compound, case, functional, remark, centre of the Ta d level in the conduction band measured from the top of the valence band [eV], lower edge of the Ta d level in the conduction band relative to the VBM [eV], "high-energy edge of the tantalum d level in the conduction band, measured from the top of the valence band [eV]", fractional occupation of the Ta d level in the conduction band [%], Ta character of the Ta d level in the conduction band [%]
"Zn2SnO4 (P4122) with Ta replacing 12.5% of the Sn atoms, i.e. 1.5×10²¹ Ta atoms per cm³", "non-SOC calculation, ordered array of neutral impurities, host at its undoped r2SCAN lattice constants", TASK on r2SCAN geometries, not checked against measurements, 4.84, 4.51, 5.24, 0.0, 65